Calculated properties

| compound | space group | lab value | functional | r2SCAN Eg w/ SOC [eV] |
|---|---|---|---|---|
| C18H10Cl2O2 | #2 | - | r²SCAN + SOC | 2.16 |
| FrRbO2 | C2/c | - | r²SCAN + SOC | 2.04 |
| NaCu2AsSe4 | #121 | - | r²SCAN + SOC | 0.45 |
| scandium bromide | #12 | ScBr3 (R-3): optical gap 3.5 eV (p to d band edge, approximate, optical absorption) | r²SCAN + SOC | 3.04 |
| beta-sodium disulfide | - | - | r²SCAN + SOC | 1.57 |
| SrPd4P6 | #15 | - | r²SCAN + SOC | 0.13 |
| TlCaSeCl | #160 | - | r²SCAN + SOC | 2.59 |
| CaZnAsF | #129 | - | r²SCAN + SOC | 1.41 |
| RbPtAtO6 | #149 | - | r²SCAN + SOC | 1.08 |
| Bi4Ge3O12 | I-43d | band gap 4.1 eV (eulytite, 298 K, approximate value) | r²SCAN + SOC | 3.71 |
| TlBiPo2 | #166 | - | r²SCAN + SOC | 0.00 |
| Na2GeTeO6 | #163 | - | r²SCAN + SOC | 3.74 |
| BaCa2PbCl8 | P2/m | - | r²SCAN + SOC | 3.90 |
| LiRaLaTeO6 | #216 | - | r²SCAN + SOC | 3.66 |
| sulvanite-type copper tantalum selenide | #215 | band gap 2.35 eV (sulvanite) | r²SCAN + SOC | 1.75 |
| Ba2NF | I41/amd | - | r²SCAN + SOC | 0.53 |
| anti-Ruddlesden-Popper Sr4P2O | I4/mmm | - | r²SCAN + SOC | 1.54 |
| TlAgIn2Cl8 | #148 | - | r²SCAN + SOC | 2.97 |
| Sc3In3HfSe8 | #166 | - | r²SCAN + SOC | 0.07 |
| S4Br2O15 | P1 | - | r²SCAN + SOC | 2.90 |
| K2UO2S2 | C2/m | - | r²SCAN + SOC | 1.31 |
| C5H13N3O3 | #2 | - | r²SCAN + SOC | 4.20 |
| Rb2In2(Te4O10)(TeO3)2 | #2 | - | r²SCAN + SOC | 3.49 |
| ScInTeO6 | P312 | - | r²SCAN + SOC | 3.39 |
| BaBeTiO4 | #8 | - | r²SCAN + SOC | 4.85 |
| ordered Mg0.5Hg0.5S | #166 | - | r²SCAN + SOC | 1.90 |
| Rb2AsO3F | #62 | - | r²SCAN + SOC | 4.41 |
| clinoenstatite (MgSiO3) | P21/c | MgSiO3 (enstatite, Pbca): band gap 8.8 eV (300 K, normal-incidence specular reflectance) | r²SCAN + SOC | 5.64 |
| Rb3BrCl2 | Immm | - | r²SCAN + SOC | 5.12 |
| NaLiThBr6 | #163 | - | r²SCAN + SOC | 4.25 |
| ordered BaSr1.5Ca0.5MgSi2O8 | #6 | - | r²SCAN + SOC | 5.75 |
| Cs2Pd3Po4 | #69 | - | r²SCAN + SOC | 0.23 |